Simulation summary

Within AM05, a neutral Ge vacancy (site 2 of 3) in ordered Sn0.5Ge0.5Se (space group P3m1, #156) (pure-element reservoirs, 36-atom supercell) (remark: doubtful: it includes the strain energy of another functional's geometry) is found to have an E_form of 0.47 eV. A sheet of CdBr2 (space group R-3m) (1 layer) was studied in HSE06+D3, where its electron band mass equals 0.36 mₑ. Within PBEsol+DMFT, a Pd-on-B substitution in wurtzite BP (space group P6_3mc, #186) (1 out of 36) is found to have a maximum dynamically screened moment of a d shell in the paramagnetic state of 0.025 Bohr magnetons and a maximum short-time (τ = 0) d-shell moment of 0.715 Bohr magnetons. Within r²SCAN, HfZr3Ni4Ga2Sb2 (space group C2) (remark: doubtful) is found to have an electron band mass of 0.61 mₑ. Within HSE06, the (110) facet of ordered Mg0.8Zn0.2Ag (space group P4/mmm, #123) (4.6 Å thick film) (remark: doubtful: it includes the strain energy of another functional's geometry) is found to have a specific surface energy of 0.84 J/m^2. Within r²SCAN, neutral interstitial O in Zn3HgCd2Se6 (space group P3m1, #156) (36-atom simulation cell) is found to have a maximum atomic displacement in the host lattice of 0.900 Å. Within GGA-PBEsol, Ru5Pt3Al8 (space group Pm-3m) (remark: doubtful) is found to have a density of states within about 0.4 eV of the Fermi energy of 0.253 states/eV per atom. Within GGA-PBEsol, Ga2Co4Mn2C (space group I4/mmm, #139) (remark: without LO-TO splitting) is found to have a maximum zone-center phonon frequency (no LO-TO splitting) of 679 1/cm. A Bi-on-Te substitution in NbCu3S2Te2 (space group Cmm2, #35) (1 out of 8) was studied in GGA-PBEsol, where its substitution energy equals 1.68 eV. Within TM, the (100) facet of AgAuHf (space group P4/nmm, #129) (10.3 Å thick film) (remark: doubtful) is found to have a density of states within about 0.2 eV of the Fermi energy of 0.536 states/eV per atom. Within HSE06+D3, PbLa2I2 (space group C2/m, #12) is found to have a cell volume per atom of 41.0 Å^3/atom. Au2Sc3Mg (space group P4/mmm, #123) was studied in PET-OMat-S (machine-learned potential), where its elastic stiffness coefficient c44 equals 43.85 GPa, its isotropic Poisson ratio (VRH) equals 0.330, its aggregate compressional wave velocity V_P equals 3.745 km s⁻¹, its polycrystalline transverse sound velocity equals 1.886 km s⁻¹ and its θ_D from the mean sound velocity equals 229.4 K. Al4Co3 (space group R-3m, #166) was studied in HSE06, where its theoretical band gap equals 0.00 eV. The (101) surface of CaY4Rh5 (space group P4/mmm) (10.0 Å film) was studied in GGA-PBEsol, where its density of states within about 0.2 eV of the Fermi energy equals 0.575 states/eV per atom. Within HSE06, O substituting for B in hP16-WB3 (space group P63/mmc) (1 in 36) is found to have a density of states within about 0.4 eV of the Fermi energy of 0.101 states/eV per atom. ordered BeS0.5Se0.5 (space group P-4m2, #115) was studied in HSE06, where its unit cell dimension a equals 3.536 Å and its c-axis lattice parameter equals 4.998 Å. Neutral interstitial O in Pd3YSe4 (space group Pm-3n, #223) (32-atom simulation cell) was studied in r2SCAN+rVV10 (remark: doubtful: the moment doesn't fit the electron count, so bands are partly filled on this k-mesh), where its net magnetic moment of the simulation cell (spin only) equals 0.606 Bohr magnetons and its maximum atom-resolved spin moment equals 0.551 Bohr magnetons. SnV2O6 (space group Cm, #8) was studied in GGA-PBEsol, where its density of states within about 0.4 eV of the Fermi energy equals 0.454 states/eV per atom, its spin polarisation in the vicinity of the Fermi level equals 94.50 %, its largest normal-mode wavenumber at the simulation cell's Brillouin-zone center equals 698.2 1/cm and its maximum atom-resolved spin moment equals 0.923 Bohr magnetons. A neutral Se vacancy (site 1 of 2) in Cd5MgSe2Te4 (space group P3m1, #156) (pure-element reservoirs, 36-atom supercell) was studied in r²SCAN, where its E_form equals 3.28 eV. Within PET-OMat-S (machine-learned potential), a Pt-on-Ir substitution in CoIrGe4 (space group P4/mmm, #123) (1 out of 4) is found to have a substitution energy of -0.40 eV. Within GGA-PBEsol, InAgPdHf (space group F-43m, #216) is found to have a density of states within about 0.2 eV of the Fermi energy of 0.383 states/eV per atom, a Fermi velocity averaged over the Fermi surface of 5.446 10⁵ m/s, a G_H of 31.42 GPa, a Young's modulus (Voigt–Reuss–Hill average) of 87.90 GPa, an elastic stiffness coefficient c11 of 153.7 GPa and an elastic stiffness coefficient c12 of 140.2 GPa. Within PET-OMat-S (machine-learned potential), AlCu2LaMg (space group I-4m2, #119) is found to have a bulk elastic modulus of 67 GPa. Within r2SCAN+rVV10+SOC, neutral interstitial F in SnW2TaS8 (space group Imm2, #44) (pure-element reservoirs, 24-atom supercell) (remark: doubtful: it includes the strain energy of another functional's geometry) is found to have an E_form of -1.86 eV. Within r²SCAN, N substituting for O (next to 1 Ga) in Ca2MnGaO5 (space group Cm) (1 in 20) is found to have a unit cell dimension a of 7.691 Å, a unit-cell edge length b of 14.74 Å, a c-axis lattice parameter of 5.311 Å, an average nearest-neighbor distance at the doped site of 1.853 Å and a relative change in volume per atom of -0.868 %.